Calculated properties

EuNiGa [Pnma]; DFT-r2SCAN; density ρ 8.18 g/cc; ΔE vs. competing phases 30 meV per atom; E_coh per atom 3.66 eV per atom; DOS at the Fermi level 0.87 per eV per atom
U3Rh3Ga8 [Imm2]; DFT-r2SCAN; formation energy -0.5 eV per atom
chromium(III) tantalate [P2_1/c]; r2SCAN+U; largest local moment 2.46 μ_B; spontaneous magnetization 0.00 T; energy of the lowest non-ferromagnetic order relative to the ferromagnetic state -3.2 meV per magnetic atom
AgBS2 [I-42d]; an optimally tuned hybrid (PBE-based); optimally tuned short-range exact-exchange fraction 25.9 %; position variance ⟨r²⟩ − ⟨r⟩² of the tuning Wannier function 2.05 Å²
beta-NiZn [Pm-3m]; DFT-r2SCAN; formation energy -0.2 eV per atom
ReCoOsIr5 [P4/nmm]; DFT-r2SCAN; formation energy 0.0 eV per atom
strontium fluorotitanate [R-3]; PBE0; volume per atom 13 Å3/atom
GaCrSe3 [R3m]; r2SCAN+rVV10; formation energy -0.8 eV per atom
CrBe2C2 [P6_3/mmc]; DFT-r2SCAN; incompressibility 207 GPa
Be2GaC [P-3m1]; DFT-r2SCAN; net spin moment 0.0 μB/atom
Ac4BiO4Br [Cm]; r2SCANh; theoretical minimum direct energy gap 2.11 eV; density ρ 7.95 g/cc; ΔE vs. competing phases 45 meV per atom
BaLaRu2O6 [Cmmm]; DFT-r2SCAN; theoretical bandgap 0.0 eV
EuOs4B4 [P42/n]; DFT-r2SCAN; largest local moment 6.55 μ_B; spontaneous magnetization 0.59 T; absolute spin polarisation at the Fermi level 1 %; energy of the lowest non-ferromagnetic order relative to the ferromagnetic state 5 meV per magnetic atom
MgRuGe [Pnma], no spin; DFT-r2SCAN; formation energy -0.3 eV per atom
Ba2Sb [I-42d]; r2SCAN+rVV10; volume per atom 47 Å3/atom
NbNiP2 [Pnma]; DFT-r2SCAN; net spin moment 0.0 μB/atom
FeCoGa [P6_3/mmc]; DFT-PBE; volume per atom 12 Å3/atom
Ti4N5 [C2/m]; DFT-r2SCAN; formation energy -1.7 eV per atom
Co2NiPd [P4_2/mmc]; DFT-r2SCAN; volume per atom 12 Å3/atom
lithium cyanide [Pnma]; DFT-PBE; incompressibility 12 GPa
Sr2CrRuO6 [C2/m]; DFT-r2SCAN; density ρ 6.02 g/cc; ΔE vs. competing phases -50 meV per atom; E_coh per atom 5.47 eV per atom
NaPr2IrO6 [P2_1/c]; DFT-r2SCAN; formation energy -2.4 eV per atom
NeSrTa2O6 [P4/mmm]; DFT-HSE06; formation energy -2.8 eV per atom
NaNi2O4 [P2_1/m]; r2SCAN+U; theoretical bandgap 0.3 eV